Calculated properties

The reaction In* + 3 F* + SiBr4(g) → In vacancy + InF2Br(g) + SiFBr3(g) at a top In atom (originally bonded to 6 F) on InF3(01-12) (1.17 nm² cell) was studied in ωB97M-V//r2SCAN+rVV10 (remark: r2SCAN+rVV10 missed its lab check on which materials etch), where its ΔE_overall per atom removed equals 3.45 eV.
gaseous SnF4(py)⁻ (doublet, anion of: tetrafluoro(pyridine)tin) was studied in ωB97X-D3(BJ), where its zero point energy (ZPE) equals 2.652 eV.
Si in solid solution in trigonal W2C (P-31m) (rich limits from the elemental reference phases or the onset of spontaneous vacancy formation, neglecting secondary compound phases) was studied in optB86b-vdW on r2SCAN geometries (remark: not checked against measurements), where its equilibrium Ea for interstitial diffusion from the ground-state site, W-rich equals 3.25 eV and its equilibrium Ea for interstitial diffusion from the ground-state site, C-rich equals 3.33 eV.
Within r2SCAN+rVV10, methoxo(methyl)bis(methylcyclopentadienyl)hafnium adsorbed on AlN(0001) with 75% of the surface Al atoms bearing NH2 and 25% bearing NH3 (surface cell area 1.00 nm²) (remark: the polar slab has an unscreened field) is found to have a shortest distance from the molecule's H to the surface's N of 2.50 angstrom and a net Bader charge of the adsorbed molecule of -0.03 e.
The reaction BuPO3H2 → O2P(OH)Bu* + H* (by O-H scission; BuPO3H2 = butylphosphonic acid) on bare C54-TiSi2(001) (1.57 nm² cell, gas at 10 Pa) was studied in transition-state theory on r2SCAN+rVV10 (remark: this method missed its lab check on sticking probabilities; the slab has a lower form), where its Ea(from adsorbed state, 250 °C) in the Arrhenius rate law equals 0.37 eV, its log10 A (s⁻¹), reaction from the adsorbed state, 250 °C equals 13.7, its base-10 logarithm of the unimolecular rate constant from the adsorbed state in s⁻¹ at 250 °C equals 10.2 and its log10 of the reaction probability at 250 °C equals 0.0.
the aqueous cleavage of the Si-N bond of Si(CH3)(OH)2-NHSiH3 (a cluster model of SiCN) by HF with H3O⁺ (3 further explicit waters, etchant at 1 mol/L, its parts already together, associative path) was studied in ωB97M-V/SMD//B3LYP-D4 (remark: this method missed its lab check; ωB97M-V's Si-N barriers are far below those from measured etch rates), where its activation free energy at 25 °C (largest rise from the reactants or any earlier minimum) equals 21.0 kJ/mol and its lg(k/s⁻¹) per bond from Eyring theory at 25 °C and c(preassociated etchant) = 1 mol/L equals 9.1.
Within r2SCAN on HSE06 geometries, a defect pair of substitutional aluminum and chromium in an interstitial position in diamond cubic Si (charge 0, spin 5/2, about C3v symmetry, nucleus: Si with 4 Si at 2.35 to 2.36 Å, 4.56 Å from the atom with the most spin, mean of 3 alike) is found to have an integrated spin magnetization in the atom's Voronoi volume of 0.009 electrons.
a shorted capacitor of polar (Pca21) Hf0.5Zr0.5O2 (001) between Mo(110) electrodes (6 cation planes thick, ordered alloy, bcc Mo strained to fit the film, abrupt single-domain model, polarization counted from cubic fluorite) was studied in r2SCAN+rVV10 (remark: not checked against measurements), where its mean out-of-plane polar cation–anion off-centring in the bulk material equals 0.29 angstrom.
Within rev-vdW-DF2//r2SCAN+rVV10, the ligand transfer F* + HCl → Cl* + HF, which hands Cl to a top Li atom (originally bonded to 5 F) on LiF(100) (1.18 nm² supercell) (remark: not checked against measurements) is found to have a binding energy of the reactant on the surface before reaction (negative if bound) of -0.28 eV, a ΔE (separated reactants → separated products) of 0.37 eV, a ΔE from separated reactants to adsorbed products, prior to desorption of 0.00 eV and a ΔE_des of the gaseous product of 0.37 eV.
Within rev-vdW-DF2//r2SCAN+rVV10, the reaction SiHCl(g) → SiHCl* (addition to dangling bonds; the Si atom bridges the two sites) at two neighbouring atoms of a step's edge (bare C and bare C) on 4H-SiC(0001) with single-bilayer steps and hydrogen passivation everywhere but the reaction site (2.62 nm² supercell) (remark: r2SCAN+rVV10 missed its lab check on barriers; a spin crossing wasn't calculated) is found to have a barrier height referenced to the adsorbed state of 0.04 eV, a ΔE‡ measured from the infinitely separated reactants of -3.22 eV and a barrier for the reverse reaction of 0.28 eV.
Within HSE06 + transition-state theory with a kT/h prefactor, regular indium-oxygen bond near the interface of amorphous Al2O3 on amorphous InGaZnO4 (3.3 Å into the amorphous InGaZnO4 from interface 2, total charge 0, reaction: In-O + H2 → In-H + H-O) (remark: one path at one site in one model; may include a change elsewhere in the stack; not checked against measurements) is found to have a log₁₀ of the forward reaction rate (s⁻¹) including zero-point energy at 125 °C of 0.5 and a log₁₀ of the forward reaction rate (s⁻¹) including zero-point energy at 400 °C of 5.8.
Within r2SCAN-D4//ωB97X-D3(BJ), gaseous Zr(SH)⁺ (triplet, cation of: (sulfanyl)zirconium) (remark: the singlet is spin-contaminated, so the true gap is probably about twice this) is found to have a singlet–triplet electronic energy gap (ES − ET) of 0.24 eV.
F on O's site in HfO2 (Pca21) (on the O site with 3 Hf neighbours at a mean 2.10 Å, net spin 1 μB at charge 0 and 0 μB at charge -1, in a metastable form at charge 0) was studied in HISS (remark: one charge is never the lowest (negative U); this method missed its lab check), where its (0/-1) CTL above the VBM equals 6.13 eV and its (0/-1) CTL below the CBM equals 0.84 eV.
Within B2GP-PLYP-D3(BJ)//ωB97X-D3(BJ), gaseous Ru(C2H4)(CO)2 (name: dicarbonyl(ethylene)ruthenium) is found to have a S–T gap E_triplet − E_singlet (without ZPVE) of 0.71 eV.
Within rev-vdW-DF2, adsorbed SiHN(CH3)2 on Si-terminated TaSi2(10-12) is found to have a nearest-neighbour N_ads–Si_surf distance of 1.94 angstrom, a shortest Si(adsorbate)–Si(surface) bond length of 2.52 angstrom, a nearest-neighbour Si_ads–Ta_surf distance of 2.62 angstrom, a d_C–N of the adsorbed species of 1.48 angstrom, a d_N–Si of the adsorbed species of 1.94 angstrom and a d_Si–H of the adsorbed species of 1.51 angstrom.
The reaction P-O + HF → P-F + H-O of one molecule with one P-O bond in P-doped silica glass (PSG, atomic P/Si = 1/8, Si32P4O74 supercell) (single site chosen for a low-energy product: bond length 1.59 Å, P under attack with 4 O neighbors, departing O with 2 P neighbors and a bond angle of 132°) was studied in r2SCAN+rVV10 (remark: this method missed its lab check on reaction energies; the glass is a bond-switching model), where its ΔG_rxn (25 °C, each gas at 1 bar) equals -0.23 eV, its ΔG_rxn (400 °C, each gas at 1 bar) equals 0.36 eV and its ΔG_rxn (900 °C, each gas at 1 bar) equals 1.13 eV.
The reaction Si-H + HF → Si-F + H2 of one molecule with one Si-H bond in silicon-rich hydrogenated amorphous silicon nitride (SiN:H) with 13% H (modelled as Si52N56H16) (at one 1.49 Å bond picked for a low transition state, with the attacked Si bonded to 1 H, 2 N and 1 Si, and the leaving H to 1 Si, before the molecule comes) was studied in r2SCAN+rVV10 (remark: the glass is a bond-switching model), where its Bader charge on the attacked Si atom equals 2.19 e and its net atomic charge of the leaving H from Bader analysis equals -0.65 e.
Within CCSD(T)//ωB97X-D3(BJ), dissociative electron attachment to gas-phase BHF2 yielding H⁻ and BF2 (remark: not checked against measurements) is found to have a thermodynamic energy threshold E_thr at 0 K of 3.92 eV.
Substitutional zinc on the silicon site in sinoite (Si2N2O) (charge -1, spin 1/2, about C1 symmetry, nucleus: Si with 1 O at 1.62 Å and 3 N at 1.71 to 1.73 Å, 1.73 Å from the atom with the most spin, the lower in isotropic coupling's size of 2 such) was studied in HSE06 (remark: the isotropic part lacks core polarization), where its ²⁹Si a_iso equals 27.7 MHz and its anisotropic HF interaction constant b for ²⁹Si (defined by A∥ = a + 2b) equals 0.32 MHz.
the gas-phase reaction Al(CH3CH(CH2)CH3)2(EtCp) → AlH(CH3CH(CH2)CH3)(EtCp) + CH3C(CH2)CH3 was studied in r2SCAN+rVV10//PBE0-D3(BJ) (remark: the same calculation in ωB97M-V missed its lab check on main-group barriers), where its transition-state enthalpy relative to reactants at 298 K, one step equals 119.0 kJ/mol.
Within transition-state theory with Eckart tunneling on r2SCAN-D4//ωB97X-D3(BJ), the reaction of YCl3 with Si2H6 to form Y(SiH3)Cl2 and SiH3Cl in the gas phase (remark: not checked against measurements) is found to have a log₁₀ of the rate coefficient in cm³ molecule⁻¹ s⁻¹ at 100 °C in the high-pressure limit of -28.7, a log₁₀ of the rate coefficient in cm³ molecule⁻¹ s⁻¹ at 200 °C in the high-pressure limit of -24.9, a log₁₀ of the rate coefficient in cm³ molecule⁻¹ s⁻¹ at 300 °C in the high-pressure limit of -22.9 and a log₁₀ of the rate coefficient in cm³ molecule⁻¹ s⁻¹ at 400 °C in the high-pressure limit of -21.5.
Within r2SCAN+rVV10, MoO2Br2 adsorbed on bare Ru(0001) (1.01 nm² cell) (remark: the adsorbed molecule has a nearly broken bond) is found to have a dipole moment change per cell upon adsorption (positive end outward = positive) of 0.15 e Å, a Φ(with adsorbate) − Φ(without adsorbate) of -0.32 eV, a ΔE_ZPE of adsorption of 0.00 eV and a ΔS_ads^harm at 250 °C, 1 bar of -194 J/(mol K).
MoO2Cl2 adsorbed on a full inhibitor layer of butylphosphonic acid (bound by BuPO3H2 + OH* → PC4H10O3* + H2O; 5.4 per nm²) on amorphous Al2O3 with 7.2 OH per nm² (1.11 nm² cell) was studied in rev-vdW-DF2//r2SCAN+rVV10 (remark: not checked against measurements; one patch of a glass that a learned potential made; the reference layer relaxed to a lower form; the slab has a lower form), where its adsorption energy for molecular (undissociated) adsorption, negative if favorable equals -0.31 eV.
Substitutional platinum on the zinc site in B4 ZnO was studied in r²SCAN, where its nearest-neighbour distance dNN of Pt (neighbour: O), charge +3 equals 1.94 angstrom, its Pt dopant offset from the lattice site at q = +3 equals 0.35 angstrom, its nearest-neighbour distance dNN of Pt (neighbour: O), charge 0 equals 2.04 angstrom, its Pt dopant offset from the lattice site at q = 0 equals 0.54 angstrom, its nearest-neighbour distance dNN of Pt (neighbour: O), charge -1 equals 2.05 angstrom and its Pt dopant offset from the lattice site at q = -1 equals 0.82 angstrom.
A defect pair of substitutional boron on the silicon site and substitutional fluorine on the oxygen site in zircon-type HfSiO4 (charge 0, Cs symmetry, local vibrational mode: the highest of 3) was studied in r²SCAN, where its proportion of the vibrational mode's kinetic energy localised on the boron of the defect equals 0.67, its modal KE fraction (O neighbour, 1.39 Å from defect B) equals 0.12, its KE(O)/KE(mode) for O at 1.40 Å from defect B (higher ratio of 2 such atoms) equals 0.06, its fraction of the mode's kinetic energy on an O atom 1.40 Å from the defect's B (smaller fraction of 2 such atoms) equals 0.06 and its polar angle θ of the displacement relative to c (defect B) equals 25 degrees.
Within DD-r2SCAN, substitutional germanium on the nitrogen site in wurtzite GaN (spin-polarized, total moment 3 μB at charge state +2 and 2 μB at charge state +1, not the lowest-energy structure but a metastable one at charge state +1) is found to have a (+2/+1) CTL above the VBM of 1.04 eV and a (+2/+1) CTL below the CBM of 2.65 eV.
HfCl4 on alpha-cristobalite SiO2(101) bearing 4.9 surface Si-H bonds per nm² (intact molecule, surface coverage 0.61 nm^-2) was studied in r2SCAN+rVV10, where its surface deformation energy equals 0.00 eV, its adsorbate preparation energy equals 0.02 eV, its interaction energy of the deformed adsorbate and surface equals -0.41 eV, its nonlocal vdW term of the adsorption energy equals -0.28 eV, its ΔZPVE upon adsorption equals 0.01 eV and its highest normal-mode wavenumber of the adsorbate in the harmonic approximation equals 397 cm^-1.
Within HSE06 on r2SCAN+rVV10 geometries, Sn-doped monoclinic Hf0.5Zr0.5O2 (P21/c) with 6.25% of cation sites substituted (relaxed lattice parameters and positions (zero stress), one Hf15Zr15Sn2O64 SQS, no configurational averaging) (remark: not checked against measurements) is found to have an energy above the polar orthorhombic phase (Pca2_1) of -61.2 meV per formula unit.
A surface Ta atom (bonded to H and 10 Ta, and to S of the adsorbate; 0.1 Å above the adsorbate-free surface's top heavy atom) beside reacted EtSH (split into C2H5S (on Ta) and H (on Ta)) on clean (110) surface of tantalum (adsorbate coverage of 0.81 per nm²) was studied in r2SCAN on r2SCAN+rVV10 geometries (remark: other products may be lower), where its ground-state q_Bader(Ta) equals 0.34 e and its Bader charge of Ta with the core hole (hole charge included) equals -0.37 e.
Within HSE06, the polar Pca2₁ phase of HfO2 with 12.5 cat.% Al and compensating vacancies on 3.12% of O sites, the Al filling adjacent cation planes perpendicular to b in turn (fully relaxed Hf28Al4O62 supercell) (remark: not checked against measurements) is found to have an a lattice parameter of 5.229 angstrom, a b-axis lattice constant of 4.974 angstrom and a c-axis length of 5.056 angstrom.
Within HSE06, a normal As–As bond in the vicinity of the In0.5Ga0.5As(001)/Al2O3 interface (In0.5Ga0.5As with As termination) (1.2 Å into the In0.5Ga0.5As from interface 2, the lower As-terminated (001) face of In0.5Ga0.5As against Al2O3, at a site bonded to 1 Al + 1 As + 1 Ga + 1 In) (remark: one site in one model) is found to have a net spin moment of the cell at charge +1 of 1 μ_B, a closest As–As distance across the vacancy at charge +1 of 4.87 angstrom and a largest local magnetic moment by Hirshfeld analysis, on As, charge state +1 of 0.71 μ_B.
Within harmonic transition-state theory on r2SCAN+rVV10//rev-vdW-DF2, SiH3OC(CH3)(CHC(CH3)(O))* → SiH2OC(CH3)(CHC(CH3)(O))* + H* on Co/Si-terminated CoSi2(110) (remark: the same calculation in rev-vdW-DF2 missed its lab check on barriers; it probably has a faster way to split) is found to have a log10 kb (s⁻¹ per site, unit coverages) at 300 °C of -0.9 and a log₁₀ of the surface reaction probability per collision from the gas phase at 300 °C of 0.0.